{"compound": "silanol-terminated SiO2(101) in the α-cristobalite structure, αOH = 4.9 OH/nm² (single silanols only)", "system": "reaction O-Zr(NMe2)3* + H → O-Zr(NMe2)2* + HNMe2 (ligand's removal by a hydrogen atom; following O-H* + Zr(NMe2)4 → O-Zr(NMe2)3* + HNMe2; the grafted Zr is bonded to one O and one OH of the surface), 1.63 nm² surface cell", "method": "RPBE//r2SCAN+rVV10", "remark": "not checked against measurements; a lower path may exist; an electron probably moves on adsorption; the surface has already gained unpaired spins", "activation barrier (from the adsorbed state) [eV]": 0.49}
{"compound": "NiSi2", "space_group": "Fm-3m", "system": "randomly placed Ni atoms on Si sites, 12.1 per 100 lattice sites, or 18% of the Si sites", "method": "r2SCAN on PBEsol geometries", "rough share of the projected density of states at the Fermi level (on Ni) [%]": 83, "rough share of the projected density of states at the Fermi level (on Si) [%]": 17}
{"compound": "Ti4P3", "space_group": "I-43d", "system": "r2SCAN-optimized geometry", "method": "r2SCAN + Boltzmann transport with a constant relaxation time", "remark": "this method missed its lab check on Hall coefficients for a constant mean free path", "ordinary weak-field Hall coefficient at 295 K (negative if electron-like) [×10⁻¹⁰ m³/C]": -2.15}
{"compound": "Nb in place of Li at the 180° domain wall on (11-20) in R3c LiNbO3", "system": "the Y wall, charge +4, defect at (0.25, 0.25, 0.25) of the non-polar parent's rhombohedral cell, one defect per 82 Å² of wall", "method": "PBEsol on r2SCAN+rVV10 geometries", "remark": "not checked against measurements; uncorrected for its images' field, which can attract the wall", "barrier for the wall to step through the defect (easier direction) [eV]": 1.110, "barrier for the wall to step through the defect (harder direction) [eV]": 1.121, "highest overall climb for the wall to pass the defect (easier direction) [eV]": 1.159, "highest overall climb for the wall to pass the defect (harder direction) [eV]": 1.227}